At the PBEsol level, N substituting for O (next to 2 Nb and 1 Ti) in TiNbO4 (Imm2) (6.25% N) (remark: doubtful) shows an average DOS within approximately ±0.4 eV of the Fermi level of 0.415 states/eV per atom. At the MS2 level, the Au_{Hg} defect in HgTl₂C₂ (P3̄m1) (x_Au = 25%) shows an average DOS within approximately ±0.4 eV of the Fermi level of 0.511 states/eV per atom. According to PBE, Pb₂Si₂GeC₃ (Fmm2) has an average DOS within approximately ±0.4 eV of the Fermi level of 0.294 states/eV per atom. According to PBEsol, the In_{Sn} defect in Au₅Sn (R32) (site fraction 1/4) has an average DOS within approximately ±0.4 eV of the Fermi level of 0.292 states/eV per atom. According to PBE+D3(BJ), TiTaTe₄ (P3̄m1) has an average DOS within approximately ±0.4 eV of the Fermi level of 0.547 states/eV per atom. According to PBEsol, the La_{Y} defect in YRh₂ (Fd3̄m) (x_La = 12.5%) has an average DOS within approximately ±0.4 eV of the Fermi level of 0.710 states/eV per atom. At the PBE level, Ru₃Rh (P6̄m2) shows an average DOS within approximately ±0.4 eV of the Fermi level of 0.937 states/eV per atom. At the WC level, a neutral Co vacancy in CoCu5 (R-3m) (24-atom cell) shows an average DOS within approximately ±0.4 eV of the Fermi level of 0.702 states/eV per atom, a spin polarisation near the Fermi level of -52.71 %, a net magnetic moment of the simulation cell (spin only) of 4.873 μB and a largest single-site spin moment (m_max) of 1.524 μB.